Simulation summary

single Y atom on unsupported monolayer hexagonal BN with a one-ring, six-atom pore by r2SCAN+rVV10 (remark: this method missed its lab check) → depth of the deepest binding site below the free-atom energy (positive if bound) 8.52 eV, adsorption energy at the most stable site relative to bulk Y, negative if more stable than the bulk -4.19 eV, ΔE at the most stable site, relative to an adatom on the defect-free sheet -7.91 eV
electron-induced heterolytic dissociation SnH2(NH3) → SnH2⁻ + NH3⁺ in the gas phase by CCSD(T)//ωB97X-D3(BJ) (remark: not checked against measurements) → thermodynamic threshold energy at 0 K 9.75 eV
Si(001)-(2×1), bare except at the reaction site, reaction SiH2Cl* → SiH2* + Cl* (decomposition of an adsorbed fragment; the group's Cl moves to a surface Si atom that is three or more bonds from its site, and its Si atom bonds to a surface Si atom that is two bonds from its site) at the two atoms of one dimer (Ge-SiH2Cl and Ge-Cl), slab model with a 2.36 nm² lateral cell by rev-vdW-DF2//r2SCAN+rVV10 (remark: not checked against measurements; a state with two lone dangling bonds may have a lower, spin-polarized form) → reaction energy -0.39 eV
the aqueous conversion of [TaO(NH3)(OH)3(H2O)] (distorted octahedral, singlet) to [TaO(NH3)(OH)3] (trigonal bipyramidal, singlet), balanced by liquid water by PBE0-D3(BJ)/SMD//B3LYP-D4 with no outer waters (remark: not checked against measurements) → standard Gibbs energy change (ΔG°, 25 °C) 0.2 kJ/mol
gaseous WCl2(NH2), name: amidodichlorotungsten by ωB97X-D3(BJ) → centre-to-ligand W–Cl distance 2.280 Å, W–N separation 1.916 Å, ∠Cl–W–Cl 125 degrees, Cl–W–N valence angle 118 degrees
ligand-dissociation step Ru(CH3C(CH)C(CH2)CH3)* ⟶ Ru* + CH3C(CH)C(CH2)CH3* at the Ru(0001) surface by optB88-vdW//rev-vdW-DF2 (remark: this method puts whole depositions too far uphill) → reaction energy relative to isolated adsorbed species, without coadsorbate interactions -0.26 eV
low-density a-InGaZnO4 model with ρ = 5.53 g·cm⁻³, O atom (bonded to 2 Ga and 1 Zn at 1.83 to 2.06 Å), pristine, quenched model 8 by r²SCAN (remark: such values missed their lab check; a learned potential made the glass) → NQCC C_Q for ¹⁷O 4.89 MHz, asymmetry η_Q of the quadrupole coupling tensor 0.56
regular Si-O bond near the interface of HfO2/SiO2 on Si(001), 1.7 Å into the amorphous SiO2 from interface 1, the upper (001) face of Si against SiO2, total charge 0, reaction: among the atoms of Si-O + H2, a step that breaks Hf-H and H-H and forms O-H and Si-H by RPBE + transition-state theory with a kT/h prefactor (remark: one path at one site in one model; a more direct path may be much lower; not checked against measurements) → lg(k_f/s⁻¹), ZPE-corrected, at 125 °C -24.0, lg(k_f/s⁻¹), ZPE-corrected, at 400 °C -8.7, log10(k_rev/s⁻¹) with zero-point energy correction at 125 °C 3.2, log10(k_rev/s⁻¹) with zero-point energy correction at 400 °C 7.4
adsorbate-free β-Si3N4(0001), surface N atom (bonded to 2 Si, and to Al of the adsorbate; 0.4 Å below the adsorbate-free surface's top heavy atom; one of 3 alike) beside reacted AlMe2Cl (split into Al (on N), 2 × CH3 (on Si) and Cl (on Si)), 0.67 nm⁻² coverage by r2SCAN on r2SCAN+rVV10 geometries (remark: the surface is metastable, as it has a lower form; other products may be lower) → initial-state Bader charge of N (no core hole) -2.29 e, Q_Bader of N (final state, incl. core-hole charge) -1.72 e, spread of the N 1s initial-state shifts across like atoms (highest minus lowest) 0.19 eV
ligand-loss step (cyclo[C(CH2)CHCHCHCH])Ir(COD)(ad) → cyclo[C(CH2)CHCHCHCH](ad) + Ir(COD)(ad) on the (211) facet of Ir, cod: 1,5-cyclooctadiene by optB88-vdW//rev-vdW-DF2 (remark: the same calculation in rev-vdW-DF2 missed its lab check) → E_a from the adsorbed reactant 0.36 eV
bare C54-TiSi2(001), tetrakis(dimethylamido)hafnium adsorbed on a full inhibitor layer of acetylacetone (enol) (bound by Hacac → C5H7O2* + H*; 2.6 per nm²), less one molecule per cell,, 1.57 nm² cell, gas at 10 Pa by transition-state theory on rev-vdW-DF2//r2SCAN+rVV10 (remark: not checked against measurements; the slab has a lower form; with estimated vibrations) → log10 of the equilibrium fractional coverage by the intact molecule at 250 °C, ignoring reactions -0.5
Mg-substituted wurtzite ZnO (50% of all cation sites) with substitution limited to every second c-plane cation layer, stress-free Zn24Mg24O48 supercell, coherent polarization reversal via the layered hexagonal structure by r²SCAN (remark: not checked against measurements) → barrier height for polarization switching 39.7 meV per formula unit, energy of the polarization-reversed state with respect to the starting state, for a fixed dopant arrangement 0.0 meV per formula unit
gas-phase reaction InH3(NCMe) → InH3 + MeCN, NCMe: acetonitrile by a collision-limit estimate on ωB97M-V//PBE0-D3(BJ) (remark: not checked against measurements) → upper-limit estimate of log10(k_∞ / s⁻¹) at T = 200 °C 10.2, upper-limit estimate of log10(k_∞ / s⁻¹) at T = 300 °C 11.2, upper-limit estimate of log10(k_∞ / s⁻¹) at T = 400 °C 11.9
reaction Mo((CH3)3CN)2(N(CH3)2)2* → Mo((CH3)3CN)(N(CH3)2)2* + (CH3)3CN* on Mo(110) precovered with 4.6 NH per nm², slab area 1.75 × 10⁻¹⁴ cm² per cell by harmonic transition-state theory on rev-vdW-DF2 (remark: this method missed its lab check on clean surfaces' barriers; may be too fast, as any rise to the separated fragments isn't counted) → lg(k_fwd/s⁻¹) at 200 °C 6.7, lg(k_fwd/s⁻¹) at 300 °C 7.9, lg(k_fwd/s⁻¹) at 400 °C 8.8, log10 of the unblocked reaction probability per gas-surface encounter at 300 °C (no blocking by the layer) 0.0
reaction HCl* → Cl* + H* on Si-terminated CoSi2(111) precovered with 5.4 SiCl per nm², slab area 1.12 × 10⁻¹⁴ cm² per cell by rev-vdW-DF2 (remark: not checked against measurements) → reaction energy relative to isolated adsorbed species, without coadsorbate interactions -0.63 eV
gas-phase dissociative electron attachment e⁻ + YCp3 → YCp2⁻ + Cp by PBE0-D3(BJ)//ωB97X-D3(BJ) (remark: not checked against measurements) → thermodynamic threshold energy at 0 K 3.56 eV
free-standing h-BN monolayer with an Au adatom by rev-vdW-DF2 (remark: not checked against measurements) → binding energy of the free neutral atom to the sheet (positive if bound) 0.38 eV
C_Se defect in freestanding single-layer 2H-WSe2 at −2% biaxial strain by dielectric-dependent range-separated hybrid r2SCAN (remark: such values missed their lab check) → trap level E_t − E_v (0/-1) 1.43 eV, trap depth E_c − E_t (0/-1) 1.24 eV, Fermi-level position of the 0/-1 charge-state transition, with the vacuum level as zero -4.27 eV, trap level E_t − E_v (-1/-2) 2.67 eV, trap depth E_c − E_t (-1/-2) 0.00 eV, Fermi-level position of the -1/-2 charge-state transition, with the vacuum level as zero -3.03 eV
gaseous NiH⁺, triplet, cation of: nickel monohydride by ωB97X-D3(BJ) → zero-point energy E_ZP 0.121 eV, harmonic wave number ν̃_harm 1952 1/cm
gaseous AlH2(NH3)⁻, singlet, in loosely held pieces, anion of: amminedihydridoaluminium by ωB97X-D3(BJ) → stockholder (Hirshfeld) charge on Al -0.41 e
R3m InGaZnO4 with 25% of the In atoms replaced by Hf (3.1×10²¹ cm⁻³), crystalline, Ga and Zn in distinct layers, ordered neutral dopants, lattice constants fixed at pristine r2SCAN values, SOC neglected by TASK on r2SCAN geometries (remark: not checked against measurements) → free electrons per dopant 1
wurtzite GaN with Ca on 12.5% of the cation sites and compensating vacancies on 4.17% of the N sites, fully relaxed, single Ga42Ca6N46 SQS by r2SCAN+rVV10 (remark: the gap is narrow, which makes responses unsure) → mean in-plane Born effective charge of Ga (plane normal to c) 2.62 e, average Born effective charge of Ga along the c axis 2.76 e, mean in-plane Born effective charge of Ca (plane normal to c) 2.29 e, average Born effective charge of Ca along the c axis 2.48 e, mean in-plane Born effective charge of N (plane normal to c) -2.69 e, average Born effective charge of N along the c axis -2.85 e
Pt(MeCp)(CH2)(CH3)2 adsorbed on Si-terminated PtSi(011) (axes b < a < c) by r2SCAN+rVV10//rev-vdW-DF2 (remark: the same calculation in rev-vdW-DF2 missed its lab check) → formation energy with Pt(s), CH4(g) and H2(g) as reference states 8.07 eV
vapor-phase exchange reaction of TiBr4 with SiH3N(CH3)2 yielding Ti(N(CH3)2)Br3 and SiH3Br by ωB97X-D3(BJ) → Ti–Br interatomic distance for the bond that reacts in the first reactant 2.30 Å, Mayer bond order of the first reactant's reacting titanium–bromine bond 1.24, Hirshfeld atomic charge on titanium in reactant 1 0.30 e, separation between the Si and N atoms of the second reactant's reacting bond 1.72 Å, Mayer's bond order for the reacting silicon-nitrogen bond in the second-listed reactant 1.11, Hirshfeld charge at the Si center of the second reactant 0.34 e